Computed values

Task: estimate the DFT-HSE06 result for Mg₅SnSe₄Te₂ (No. 156).
Answer: mean atomic volume 30 Å^3/atom